DFT results

Ti₄NbAlTe₂ in C2/m, monoclinic by r²SCAN → bulk elastic modulus 133 GPa
CsCdAuS₂ in Cmme, orthorhombic by r2SCAN+rVV10 → bulk elastic modulus 26 GPa
LiAlS₂ in R-3m, rhombohedral by r²SCAN → bulk elastic modulus 67 GPa
BeWO4 in F-43m by r²SCAN → bulk elastic modulus 90 GPa